{"formula": "Cl-modified (100) Si (2×1 reconstruction, starting termination of one H per dimer atom, 0.8 Cl-for-H substitutions per nm²)", "case": "recoil ejection of Cl from the surface, kick along the outward normal to the Cl atom, which has 1 Cl-Si bond to the surface and is outermost, 1.18 nm² cell at 0 K, one trajectory after a recoil of 5.013 eV", "xc": "r2SCAN molecular dynamics", "maximum restoring force F_max on Cl [eV/Å]": 2.50, "outward normal displacement of Cl at peak force [Å]": 0.60, "angle between the flight direction and the surface normal as the Cl comes clear [°]": 20, "lateral kinetic energy of the Cl atom as it clears the surface [eV]": 0.08, "lattice kinetic energy as the departing Cl atom clears the slab [eV]": 0.28, "maximum atomic displacement in the slab as the Cl atom clears the surface [Å]": 0.29}
{"formula": "hydroxylated monoclinic HfO2(-111), with 2.3 terminal OH and 2.3 bridging OH per nm², then modified (OH replaced by Cl: 0.8 per nm²)", "case": "recoil ejection of Cl from the surface, kick along the outward normal to the Cl atom, which has 3 Cl-Hf bonds to the surface and is outermost, 1.31 nm² cell at 0 K, one trajectory after a recoil of 6.254 eV", "xc": "r2SCAN molecular dynamics", "remark": "the fragment may still share charge with the slab where its flight was stopped", "maximum restoring force F_max on Cl [eV/Å]": 1.59, "outward normal displacement of Cl at peak force [Å]": 0.75, "angle between the flight direction and the surface normal as the Cl comes clear [°]": 1, "lateral kinetic energy of the Cl atom as it clears the surface [eV]": 0.00, "lattice kinetic energy as the departing Cl atom clears the slab [eV]": 0.23, "maximum atomic displacement in the slab as the Cl atom clears the surface [Å]": 0.39}
{"formula": "tungsten (110) (clean starting surface, added chlorine coverage 10.6 nm⁻²)", "case": "recoil ejection of Cl from the surface, kick along the outward normal to the Cl atom, which has 1 Cl-W bond to the surface and is outermost, 0.85 nm² cell at 0 K, one trajectory after a recoil of 3.765 eV", "xc": "r2SCAN molecular dynamics", "remark": "the fragment may still share charge with the slab where its flight was stopped", "maximum restoring force F_max on Cl [eV/Å]": 1.66, "outward normal displacement of Cl at peak force [Å]": 0.49, "angle between the flight direction and the surface normal as the Cl comes clear [°]": 0, "lateral kinetic energy of the Cl atom as it clears the surface [eV]": 0.00, "lattice kinetic energy as the departing Cl atom clears the slab [eV]": 0.17, "maximum atomic displacement in the slab as the Cl atom clears the surface [Å]": 0.19}
{"formula": "β-Si3N4(0001) with 6.0 NH2 and 6.0 NH per nm², then modified (added HCl: 0.7 per nm²)", "case": "recoil ejection of Cl from the surface, kick along the outward normal to the Cl atom, which has no covalent bonds to the surface and is outermost, 1.50 nm² cell at 0 K, one trajectory after a recoil of 5.736 eV", "xc": "r2SCAN molecular dynamics", "maximum restoring force F_max on Cl [eV/Å]": 0.94, "outward normal displacement of Cl at peak force [Å]": 1.21, "angle between the flight direction and the surface normal as the Cl comes clear [°]": 4, "lateral kinetic energy of the Cl atom as it clears the surface [eV]": 0.02, "lattice kinetic energy as the departing Cl atom clears the slab [eV]": 0.24, "maximum atomic displacement in the slab as the Cl atom clears the surface [Å]": 0.80}
{"formula": "initially bare TiN(100), then modified (N replaced by 3 Cl: 1.4 per nm²)", "case": "recoil ejection of Cl from the surface, kick along the outward normal to the Cl atom, which has 4 Cl-Ti bonds to the surface and lies 0.95 Å below the highest atom, 0.71 nm² cell at 0 K, one trajectory after a recoil of 4.784 eV", "xc": "r2SCAN molecular dynamics", "remark": "the fragment may still share charge with the slab where its flight was stopped", "maximum restoring force F_max on Cl [eV/Å]": 1.86, "outward normal displacement of Cl at peak force [Å]": 1.05, "angle between the flight direction and the surface normal as the Cl comes clear [°]": 0, "lateral kinetic energy of the Cl atom as it clears the surface [eV]": 0.00, "lattice kinetic energy as the departing Cl atom clears the slab [eV]": 0.07, "maximum atomic displacement in the slab as the Cl atom clears the surface [Å]": 0.09}